Simulation summary

As measured, ZnS (phase not stated) has a band gap of 3.67 eV (bulk).
Q: What does HSE06 give for 10H-ZnS in P6₃mc?
A: The calculated E_gap is 3.40 eV.

Q: What does SG4 give for Mg₃Hg₅S₆Se₂ in P3m1?
A: The calculated E_gap is 0.00 eV.

Q: What does PBEsol give for the lanthanum tin selenide La₄SnSe₃ in I4/mmm (+1.6% uniaxial strain along [100])?
A: The calculated E_gap is 0.00 eV.

Task: estimate the HISS result for Ti₄SiGe₃ in Cm (on the lattice of Sn4SiGe3).
Answer: calculated E_gap 0.00 eV